First-principles data

crystal, space group, method, remark, result
Ca5Ge2P, I4/mcm, r²SCAN, -, bulk modulus 45 GPa
Ir2LaSi, Cmcm, r²SCAN, "metallic, and in good metals electrons carry most of the heat", bulk over shear modulus 2.48; longitudinal sound speed 4.66 km/s; transverse sound speed 2.38 km/s; mean sound speed 2.67 km/s; Debye temperature 298 K; minimum lattice thermal conductivity 0.74 W/(m K)
RhBaTeO6, P312, HSE, -, computed least direct gap 2.10 eV
TiRb2I4Cl2, C2/m, r2SCAN+rVV10, -, distance to the next valence band 0.00 eV
ordered FeAs0.5P1.5, Pm, r2SCAN with spin–orbit coupling, -, r2SCAN gap with the coupling 0.50 eV
ZnPd5V, P4/mmm, r²SCAN, -, volume 15 Å³ per atom
Sn3Pd5, Cmmm, r²SCAN, -, plasma frequency 5.53 eV; rms Fermi velocity 7.70 ×10⁵ m/s; resistivity times mean free path 12.9 ×10⁻¹⁶ Ω m²; lowest plasma frequency 4.83 eV; highest plasma frequency 6.41 eV; resistivity times mean free path along best axis 9.72 ×10⁻¹⁶ Ω m²
Ir5Ge7, I4mm, r²SCAN, -, states at Fermi level with spin-orbit coupling 0.44 per eV per atom
KAg2YF6, R3, r²SCAN, -, energy of formation -2.8 eV per atom
Nb2Ru3Pt3, Pmmm, r²SCAN, -, mean Bader charge (Nb) 1.54 e; mean Bader charge (Ru) -0.21 e; mean Bader charge (Pt) -0.82 e
ZnPdLaCa, Amm2, r²SCAN, -, bulk modulus 48 GPa
TiICl3, P2_1/m, r2SCAN+rVV10 shifted to the HSE06 gap, -, refractive index at 589 nm (at 32° from a) 1.95; refractive index at 589 nm (along b) 1.98; refractive index at 589 nm (at 32° from c) 2.29
lanthanum chromate(V) (LaCrO4), I4_1/amd, r2SCAN+U, -, distance to the next valence band of its spin 2.23 eV
ScDy3Li4S8, R-3m, r²SCAN, -, energy above hull 9 meV/atom; density 4.29 g/cm³
HgZnF6, P-1, r²SCAN, -, interband ε2 (0.5 eV) 16; interband ε2 (0.75 eV) 15; interband ε2 (1 eV) 12; interband ε2 (1.25 eV) 4.5; interband ε2 (1.5 eV) 2.5; interband ε2 (2 eV) 6.1
Rh3TbB2, P6/mmm, r²SCAN, "metallic, and in good metals electrons carry most of the heat", bulk over shear modulus 1.99; longitudinal sound speed 6.04 km/s; transverse sound speed 3.31 km/s; mean sound speed 3.70 km/s; Debye temperature 467 K; minimum lattice thermal conductivity 1.3 W/(m K)
Tl2SiSe3, P-1, r2SCAN+rVV10, -, gap slope with pressure -121 meV/GPa; computed gap slope with log volume 2.55 eV; computed least direct gap slope with log volume 3.44 eV; hydrostatic bulk modulus 21.1 GPa
Sn5La3, Cmcm, r²SCAN, -, interband ε2 (3 eV) 17; interband ε2 (5 eV) 8.5
AgNi3La2As4, P-4m2, r²SCAN, -, absorption of a small sphere in water (400 to 700 nm) 16 μm²/μm³; absorption of a small sphere in water (700 to 1350 nm) 7.4 μm²/μm³
IrPb2KO6, Pnnm, r²SCAN, -, nearest neighbours (Ir–O) 1.93 Å; nearest neighbours (Pb–O) 2.35 Å; nearest neighbours (K–O) 2.49 Å
Cu2NaRb2Cl6, C2/m, HSE, -, computed least direct gap 0.40 eV
DyFe4Ge2, P42/mnm, r²SCAN, -, "electrons per atom (filled shells, Ge 4p) 3.3; band centre from the Fermi level (filled shells, Ge 4p) -3.52 eV"
ScHfZr2P4, P2/m, r²SCAN, "metallic, and in good metals electrons carry most of the heat", bulk over shear modulus 1.65; longitudinal sound speed 6.36 km/s; transverse sound speed 3.68 km/s; mean sound speed 4.09 km/s; Debye temperature 462 K; minimum lattice thermal conductivity 1.1 W/(m K)
Au6BaSb2, P4/mmm, r²SCAN, -, states at Fermi level with spin-orbit coupling 0.26 per eV per atom